Calculated properties

HISS run on Au5Ag2 (space group No. 15) finished: density of states within about 0.4 eV of the Fermi level = 0.219 states/eV per atom
HISS run on La2Rh3AuSb4 (space group P-4m2), neutral Au-on-Sb antisite (site 3 of 3), 30-atom cell finished: density of states within about 0.4 eV of the Fermi level = 0.352 states/eV per atom
HSE06 run on WMo2Se6, neutral Mo-on-Se antisite (next to 2 Mo and 1 W) in a sheet, 27-atom cell (remark: doubtful) finished: electron affinity = 3.55 eV
PET-MAD-S 1.6 (machine-learned potential) run on Mg2ZnTe3 (space group Cc), (010) surface, 6.7 Å film finished: surface energy = 0.38 J/m2
r2SCAN0 run on K2NaSbCl6 (space group No. 146), Ra incorporated on the K sublattice (site 2 of 2), 1 in 8 (remark: doubtful: the k-mesh, or the interpolation on it, may be too coarse) finished: theoretical gap between filled and empty levels = 0.469 eV
HSE06 run on (11-20) MgPb2SSe2 surface (space group No. 156), 6.1 Å film finished: theoretical band gap = 1.43 eV
r²SCAN run on (10-10) GdCuCd surface (space group No. 189), 12.8 Å film finished: density of states within about 0.2 eV of the Fermi level = 0.774 states/eV per atom, spin polarisation near the Fermi level = 30.14 %, largest spin moment on one atom = 7.456 μB
PET-OMAD-S (machine-learned potential) run on WRu5Si4 (space group No. 123), neutral Si antisite on the Ru site (14-fold site), 40-atom cell, from the pure elements finished: defect formation energy = 3.16 eV
PBEsol run on Ti3AgS6 (space group R-3), (11-20) surface, 5.8 Å film finished: work function = 5.12 eV
r²SCAN run on YScRhNi (space group No. 216) finished: lattice constant a = 6.593 Å
r²SCAN run on (001) TiNi4P2 surface (space group No. 136), 3.5 Å film finished: mean distance to the nearest neighbour = 2.249 Å, distance between the film's outermost nuclei = 2.001 Å, shortest distance between two atoms = 2.205 Å
LDA run on MoVS4 (space group Cm), sheet, 1 layer finished: density of states within about 0.2 eV of the Fermi level = 0.539 states/eV per atom
LDA run on MnFe2ZnN (space group No. 123) finished: density of states within about 0.4 eV of the Fermi level = 1.109 states/eV per atom, spin polarisation near the Fermi level = -18.52 %, largest spin moment on one atom = 2.421 μB
r²SCAN run on Y4IrTe3 (space group No. 65), neutral missing Y atom (next to 1 Ir and 5 Te), 32-atom cell, from the pure elements finished: defect formation energy = 1.94 eV
HSE06 run on Ga4Al2AsSb5 (space group C2), (100) surface, 6.4 Å film finished: mean distance to the nearest neighbour = 2.582 Å, distance between the film's outermost nuclei = 4.803 Å, shortest distance between two atoms = 2.473 Å
SevenNet-l3i5 (machine-learned potential) run on Y7TaIr6Au2 (space group No. 44), far pair finished: interaction energy of the pair (negative for attraction) = -0.018 eV
r2SCAN+rVV10 run on Pb2Bi2S5 (space group P-3m1) finished: hole mass (harmonic mean over directions) = 0.845 m_e
PBEsol run on Ni5Ge (space group Cmmm), (010) surface, 5.2 Å film finished: density of states within about 0.2 eV of the Fermi level = 1.235 states/eV per atom, spin polarisation near the Fermi level = -41.13 %, largest spin moment on one atom = 0.377 μB
LDA run on (100) Zr2Co2Al surface (space group No. 71), 6.0 Å film finished: work function = 4.50 eV
PBEsol run on CoAl2TeO8 (space group No. 65), neutral missing O atom (next to 2 Al and 1 Te), 24-atom cell, from the pure elements (remark: doubtful) finished: defect formation energy = 3.06 eV
BEEF-vdW run on (10-10) Pd2NiSb6 surface (space group No. 162), 22.9 Å film (remark: doubtful: it includes the strain energy of another functional's geometry) finished: surface energy = 0.65 J/m2
HSE06+D3(BJ) run on Sc2Sb2Se3Te3 (space group No. 8), atomically thin sheet, 2 layers finished: theoretical band gap = 0.38 eV
HSE06@PBE run on GaAlN2 (space group Cm), neutral Ga-on-Al antisite (site 2 of 3), 36-atom cell finished: theoretical widest gap near the Fermi level = 4.217 eV, theoretical gap between filled and empty levels = 4.217 eV
HSE06 run on Rb2ZnGeSe4 (space group No. 121), Al incorporated on the Zn sublattice, 1 in 4 (remark: doubtful: it includes the strain energy of another functional's geometry) finished: substitution energy = 0.57 eV
r²SCAN run on (11-20) Ru2PtAg surface (space group No. 160), 6.8 Å film finished: mean distance to the nearest neighbour = 2.590 Å, distance between the film's outermost nuclei = 5.778 Å, shortest distance between two atoms = 2.464 Å
PBEsol run on Hf2Ni3Cu4 (space group C2/m), (001) surface, 6.0 Å film finished: density of states within about 0.2 eV of the Fermi level = 0.770 states/eV per atom
PET-MAD-S 1.6 (machine-learned potential) run on (110) ZrTa2NbN4 surface (space group No. 99), 8.8 Å film finished: surface energy = 1.05 J/m2
HSE06 run on (010) Zr2NiCu surface (space group No. 11), 4.1 Å film finished: theoretical band gap = 0.00 eV
r²SCAN run on (010) VMo3 surface (space group No. 71), 4.4 Å film finished: mean distance to the nearest neighbour = 2.512 Å, distance between the film's outermost nuclei = 2.070 Å, shortest distance between two atoms = 2.474 Å
LDA run on AgCrSnSe4 (space group No. 74) finished: theoretical band gap = 0.00 eV
r²SCAN run on HfNbCoSi2 (space group No. 12) finished: volume = 14.7 Å³/atom
r²SCAN run on Ga3AlPSb3 (space group No. 25), neutral Sb antisite on the Al site, 32-atom cell finished: theoretical widest gap near the Fermi level = 0.389 eV, theoretical gap between filled and empty levels = 0.389 eV